Simulation summary

DFT-r2SCAN gives the orthorhombic ZrMnIr(011) surface (Imma) a surface energy γ of 2.30 J/m2. r2SCAN+rVV10 gives the hexagonal Ba2RhAu(0001) surface (P63/mmc) a surface energy γ of 0.29 J/m2. DFT-r2SCAN predicts that the tetragonal Ta2PtBe2(301) surface (P4/mbm) has a surface energy γ of 3.17 J/m2. r2SCAN+rVV10 gives the (010) surface of Ca2LaIr (Pnma) a surface energy γ of 0.69 J/m2. DFT-r2SCAN predicts that the (0001) surface of Li8CeO6 (R-3) has a surface energy γ of 0.65 J/m2. DFT-r2SCAN predicts that the tetragonal Cr5B3(110) surface (I4/mcm) (spin polarisation off) has a surface energy γ of 3.88 J/m2. DFT-PBEsol gives the rhombohedral ScHf2NbCo8(01-12) surface (R3m) (spin polarisation off) a surface energy γ of 2.74 J/m2. DFT-r2SCAN gives the orthorhombic NbW2B4(112) surface (Immm) a surface energy γ of 2.19 J/m2. DFT-r2SCAN gives the orthorhombic TiAlGe(151) surface (Cmcm) a surface energy γ of 1.47 J/m2. r2SCAN+rVV10 predicts that the tetragonal Pd7InGa2(001) surface (I4/mmm) has a surface energy γ of 1.72 J/m2. DFT-r2SCAN gives the orthorhombic ScHf3N(010) surface (Pmn21) a surface energy γ of 1.63 J/m2. DFT-r2SCAN gives the hexagonal SrCu3Si2(11-21) surface (P6/mmm) a surface energy γ of 0.74 J/m2.